α-Si3N4 [P31c], Al interstitial (Al_{i}); r²SCAN with HSE06 band edges; number of unpaired electrons (q = -3) 0.00
Ba3MnSb2O9 [C2/c], (001)-oriented surface, terminated by half a layer of Mn over O, from the bulk band edges; r²SCAN+U; CBM depth below vacuum 1.5 eV
Ga3AlN4 [Pm], (001)-oriented surface, terminated by GaN over GaN and AlN, from the bulk band edges; HSE; E_vac − E_VBM 6.6 eV
K2ZrGe2O7 [C2/c], F on O's site, site 8f at 0.13 0.06 0.46; r²SCAN with HSE06 band edges; zero-phonon line energy E_ZPL for capture of a hole by the defect with charge -1 3.96 eV; reorganisation energy λ for hole capture by a centre of charge -1 1.50 eV; mean phonon energy of the q → q + 1 hole-capture transition with q = -1 57 meV; classical hole capture barrier (q = -1) 1.01 eV; E_em (radiative h⁺ capture, initial charge -1) 2.46 eV; photoluminescence linewidth at 300 K for recombination of a valence-band hole with the defect in charge state -1 0.77 eV
GaRhCl6 [C2]; r²SCAN+rVV10; energy of exfoliation 13.3 meV/Å²; E_exfoliation 52 meV per atom; single-layer ionisation potential 7.29 eV; monolayer electron affinity 4.84 eV
O'-form P2O5, vacant O site (VO), 8d site (0.13, 0.0, 0.29); r²SCAN+rVV10 with HSE06 band edges; photoluminescence linewidth at 300 K for recombination of a valence-band hole with the defect in charge state -1 0.91 eV
Mg2Cd2TeSe3 [C2], vacant Mg site (VMg); r²SCAN+rVV10 with HSE06 band edges (remark: further charges may be stable); zero-phonon line energy E_ZPL for capture of an electron by the defect with charge -1 0.95 eV; Franck–Condon shift for electron capture at charge -1 0.39 eV; average vibrational quantum for electron capture by a centre of charge -1 18 meV; S (Huang–Rhys, lower bound) for e⁻ capture at q = -1 21.3; classical electron capture barrier for charge state -1 0.20 eV; luminescence band maximum for radiative capture of an electron by the defect with charge -1 0.56 eV
HgZnSe2 [Pna21], (110)-oriented surface, terminated by Hg over Se, from the bulk band edges; r²SCAN+rVV10; CBM depth below vacuum 5.2 eV
HgZnS2 [Cm], substitutional Li impurity at the Hg site (LiHg), 2a site at x = 0, y = 0, z = 0, growth conditions giving the lowest defect formation energy; r²SCAN with HSE06 band edges; E_form (E_F at midgap) 0.09 eV
3C-SiC [F-43m], B on C's site next to P on Si's site; r²SCAN; binding energy (positive if bound) for B_{C}⁰ + P_{Si}⁺ → (B_{C}–P_{Si})⁺ 0.77 eV; binding energy (positive if bound) for B_{C}⁻ + P_{Si}⁺ → (B_{C}–P_{Si})⁰ 1.21 eV
ullmannite-type PdSbS, (100)-oriented surface, terminated by SbS over Pd; r²SCAN; work function Φ 4.9 eV
BaSr3Ti4O12 [P4/mmm], (001) surface, ending in BaO over TiO2 and, on the other side, ending in TiO2 over SrO, TiO2, SrO, TiO2 and SrO; r²SCAN; mean surface energy γ 1.09 J/m^2; occupied surface-state energy relative to the VBM 0.96 eV; mean direction-averaged surface stress (tensile positive) 2.4 N/m